First-principles data

We ran r2SCAN on MgCu₂In₂S₅ in Cm and found that its formation energy is -0.83 eV per atom. When Pd₄Pt₄Sn in I4/mmm is calculated with r2SCAN, the density is 15.67 g cm⁻³, the ⟨d_NN⟩ is 2.779 Å, the lattice constant a is 8.364 Å, the cell length c is 4.014 Å, the average distance from Pd to its 12 nearest neighbors is 2.802 Å and the average distance from Pt to its 12 nearest neighbors is 2.805 Å. We ran r2SCAN on the neutral Zn vacancy in CrCo₂Zn₂ in I4/mmm (cell size N_atoms = 25) and found that its average nearest-neighbor outward relaxation at the defect site is -0.035 Å and its maximum atomic displacement in the host lattice is 0.077 Å. We ran AM05 on ordered LaPd₂As₁.₅P₀.₅ in P4̄m2 and found that its DOS within ~0.4 eV of E_F is 0.379 states/eV per atom. When the (010) surface of ScHf₂Zr₃N₆ in C2/m (4.8 Å thick) is calculated with r2SCAN, the work function Φ is 3.29 eV. We ran PBEsol on the (100) surface of γ-TeO2 in P212121 (4.3 Å film) and found that its surface formation energy is 0.19 J/m2. We ran r2SCAN on an In dopant on a Ge site (site 2 of 2) in MnFe₂Ge₃ in Cmmm (site fraction 1/18) and found that its lattice constant a is 4.988 Å, its b is 8.700 Å, its cell length c is 4.157 Å, its doped-site bond distance d_avg, averaged over the 6 nearest neighbours is 2.622 Å and its relative change in mean atomic volume is 1.437 %. We ran HSE06 on Mg₂Pb₄Se₅I in P2/m (closely spaced dopants) and found that its calculated maximum gap around the Fermi energy is 0.288 eV and its calculated HOMO-LUMO energy gap ΔE_HL is 0.000 eV. When Si substituting for Bi in K2AuBi in Cmcm (1 in 8) is calculated with HSE06, the calculated maximum gap around the Fermi energy is 0.646 eV, the calculated HOMO-LUMO energy gap ΔE_HL is 0.646 eV, the net spin magnetisation per cell is 1 Bohr magnetons and the maximum local spin moment is 0.216 Bohr magnetons. When Sr₂O₅I in C2 is calculated with MACE-MPA-0 (machine-learned potential), the formation energy is -1.91 eV per atom. When a P dopant on a Te site in Sr₂OTe in P4/nmm (site fraction 1/8) is calculated with HISS (remark: doubtful: differences from other cells or methods may come from unequal k-meshes, smearings or other settings), the maximum local spin moment is 0.704 Bohr magnetons. We ran HLE17 on the (100) surface of SrHfIr2Al in I-4m2 (8.5 Å film) and found that its work function Φ is 3.88 eV. We ran HSE12s on a film with its surfaces parallel to the (001) planes of SrCuSn₂ (thickness ≈ 9 Å) and found that its calculated energy band gap is 0.00 eV. When a Na dopant on a vanadium site in zircon-type LuVO₄ (site fraction 1/6) is calculated with HSE06, the calculated maximum gap around the Fermi energy is 2.158 eV, the calculated HOMO-LUMO energy gap ΔE_HL is 2.158 eV, the net spin magnetisation per cell is 4 Bohr magnetons and the maximum local spin moment is 0.811 Bohr magnetons. Experimentally, undoped LuVO4 (I41/amd) has a band gap of 3.8 eV (single crystal). When the (100) surface of Ba2CdP2 in Cmc21 (8.9 Å film) is calculated with HSE06, the EA is 2.36 eV. When the (010) surface of ScInAl2N4 in C2/m (6.1 Å film) is calculated with HSE06, the calculated energy band gap is 1.55 eV. When the (100) surface of WRuO₄ in Cmmm (10.2 Å thick) is calculated with r2SCAN, the DOS within ~0.2 eV of E_F is 0.585 states/eV per atom. We ran PET-OMat-S (machine-learned potential) on CoMnVS₄ in Cm and found that its v_t (polycrystal) is 3.838 km s⁻¹ and its θ_D from the mean sound velocity is 521.5 K. We ran HSE06 on Fe₃CoRh₄As₈ in Cm (remark: doubtful: it includes the strain energy of another functional's geometry) and found that its mixing energy relative to CoRhAs₂ and FeRhAs₂ in the Pmn21 structure is -10.59 meV per atom. When the (001) surface of cubic CaZrF₆ in Fm3̄m (8.5 Å thick) is calculated with HISS, the calculated min. direct gap is 10.27 eV. When the (100) surface of ScRu₄Sn₃ in I4/mmm (6.7 Å thick) is calculated with r2SCAN, the ⟨d_NN⟩ is 2.685 Å, the height difference between the highest and lowest nuclei in the film is 4.900 Å and the shortest interatomic distance is 2.612 Å. We ran PBEsol on the (100) surface of LaAg2Sn2 in I4/mmm (9.0 Å film) and found that its surface formation energy is 1.12 J/m2. When Cu₂Ag₂Al₃ in P1 is calculated with r2SCAN+SOC, the average volume per atom is 14.6 Å³/atom. When the (100) surface of CoPt₂Cu in I4/mmm (7.6 Å thick) is calculated with PBEsol, the calculated energy band gap is 0.00 eV.